DFT results

When lithium niobate-type GeO<sub>3</sub>Zn is calculated with optB86b-vdW, the directional harmonic mean hole mass ⟨1/m<sub>h</sub>*⟩⁻¹ is 2.452 m₀.